{"formula": "thermal ALD of Mo on Mo(110) from MoBr4, then B2H6", "case": "doses: 10 Pa for 2 s then 100 Pa for 10 s, with 5 s purges", "xc": "a mean-field microkinetic model on r²SCAN+rVV10//rev-vdW-DF2 (worse than guessing on published processes)", "remark": "this model missed its lab check; no growth of Mo, with solid MoB2 favoured; that may be false, as this functional puts deposition too far uphill", "net Mo loading per cycle at T = 100 °C [atoms/nm²]": 0.00}